Calculated properties

Sc2HfRh9 (space group P4/mmm), lutetium substitutional on scandium (LuSc), substituted fraction x = 1/8 / r²SCAN / cell parameter a: 3.912 angstrom / c-axis length: 11.72 angstrom / average of the 12 shortest interatomic distances from the doping site: 2.803 angstrom / change in average atomic volume: 0.503 %
L12 VIr3, magnesium substitutional on vanadium (Mg_V), dopant: Mg, 25% / LDA / DOS within ~0.4 eV of EF: 0.725 states/eV per atom
Ga5PAs3Sb (space group R3m), (11-20) facet, 4.0 Å slab / PBEsol / ionisation energy: 5.21 eV
BaCuP2O7 (space group P-1), neutral vacant oxygen site (VO) (site 6 of 7), 44 atoms per supercell / r²SCAN (remark: doubtful: two programs disagree under PBEsol) / M_tot per cell: 4 μ_B
M-carbon (C) (space group C2/m), neutral C vacancy (site 3 of 4), 32-atom cell / PBEsol / mean outward relaxation of the nearest neighbours around the defect: 0.105 angstrom / greatest distance moved by any host atom: 0.188 angstrom
CaAl4 (space group I4/mmm), (1 0 0) facet, 8.6 Å slab / PBEsol+D4 / workfunction: 3.96 eV
MgHg3Se2Te2 (space group Pmm2) / r²SCAN / calculated HOMO-LUMO energy gap ΔEHL: 0.054 eV
Sc5Sb4Te (space group I4/m), (001) surface, 8.7 Å film / PBEsol / DOS within ~0.2 eV of EF: 0.303 states/eV per atom
Pd20AgAu3 (space group I4/mmm) / HSE03 / calculated band gap: 0.00 eV
La3Pd3Ag3Al5Ga (space group P2), two widely spaced dopants / HISS (remark: doubtful: it includes the strain energy of another functional's geometry) / pair interaction energy E_int (negative values indicate attraction): -0.001 eV
Cu14ZnGe (space group Amm2) / LDA / DOS within ~0.4 eV of EF: 0.303 states/eV per atom
defect stannite zinc gallium selenide, germanium substitutional on gallium (GeGa), substituted fraction x = 1/10 / SevenNet-l3i5 (machine-learned potential) / energy of substitution: 1.02 eV
BeZnGe2N4 (space group I-4) / r²SCAN / cell parameter a: 4.352 angstrom / c-axis length: 8.648 angstrom
TiRh2Al3 (space group P4/mmm), (1 1 0) facet, 6.2 Å slab / HSE06 / DOS within ~0.2 eV of EF: 0.672 states/eV per atom
Hg10SSeTe8 (space group P1), P substituting for Te (site 7 of 8), 1 in 16 / r2SCAN+D4 (remark: doubtful: it includes the strain energy of another functional's geometry) / energy of substitution: 0.95 eV
AuAgIn (space group I4mm), (1 1 0) facet, 9.0 Å slab / PBEsol / surface energy σ: 0.71 J m⁻²
BaPbHf2O6 (space group Imm2) / PBEsol / hole eff. mass (directional harmonic avg.): 1.108 m0
U3Si (space group I4/mcm), (101) surface, 7.3 Å film / HSE06 (remark: doubtful: it includes the strain energy of another functional's geometry) / surface energy σ: 1.85 J m⁻²
TaRhCu4 (space group F-43m) / r²SCAN / formation energy: -0.15 eV/atom
Ni5Cu2 (space group C2/m) / v2-sregTM / calculated band gap: 0.00 eV
NbWSi2C4 (space group P3m1), boron substitutional on carbon (BC) (next to 1 Si and 3 W), substituted fraction x = 1/16 / PBEsol / DOS within ~0.4 eV of EF: 0.356 states/eV per atom
PdAl2 (space group Fm-3m), antimony substitutional on palladium (SbPd), substituted fraction x = 1/16 / r²SCAN / cell parameter a: 5.938 angstrom / average of the 8 shortest interatomic distances from the doping site: 2.817 angstrom / change in average atomic volume: 1.821 %
CdZn4Se3Te2 (space group Imm2) / Stillinger-Weber (force field) / G_VRH: 28.81 GPa / Young's modulus (Voigt–Reuss–Hill average): 75.52 GPa / Poisson's ratio (Hill): 0.311 / polycrystalline P-wave velocity: 4.350 km/s / transverse acoustic velocity vT in polycrystalline form: 2.280 km/s / θD^el: 256.5 K
VPd3Cu2 (space group P4/mmm), (1 1 0) facet, 11.6 Å slab / HSE06 (remark: doubtful: it includes the strain energy of another functional's geometry) / surface energy σ: 1.57 J m⁻²
ScAu2Si (space group Cmcm), (001) surface, 10.4 Å film / PBEsol / surface energy σ: 1.69 J m⁻²
Hf4AuGeC2 (space group Amm2) / r²SCAN / DOS within ~0.4 eV of EF: 0.416 states/eV per atom
Sr2YS3 (space group P-3m1), (11-20) facet, 8.1 Å slab / r2SCAN+D3(BJ) / workfunction: 2.01 eV
YCo2Zn10 (space group C2/m), neutral vacant zinc site (VZn) (14-fold site), 26 atoms per supercell / r2SCAN+rVV10 / DOS within ~0.4 eV of EF: 0.388 states/eV per atom / near-EF spin polarization: -7.79 % / M_tot per cell: 5.991 μ_B / highest spin magnetic moment among all atomic sites: 1.640 μ_B
Ca2Pt4Zn3Sn (space group P-4m2) / PBEsol / DOS within ~0.4 eV of EF: 0.360 states/eV per atom
BaCaCuAl (space group R3m), indium substitutional on aluminum (InAl), substituted fraction x = 1/7 / PET-OMat-S (machine-learned potential) / energy of substitution: -0.27 eV
ordered HfS1.5Se0.5 (space group Pm), 2D slab, 1-layer / optB88-vdW / CBM depth below vacuum: 5.24 eV
dihafnium silicide (space group I4/mcm), cobalt substitutional on hafnium (CoHf), substituted fraction x = 1/16 / r²SCAN / cell parameter a: 6.491 angstrom / c-axis length: 5.175 angstrom / average of the 15 shortest interatomic distances from the doping site: 3.125 angstrom / change in average atomic volume: -1.933 %